DFT results

GaAl2As3 (space group I-4m2, No. 119), +1% [001] uniaxial strain by HSE06@PBE => calculated minimum direct band gap 2.024 eV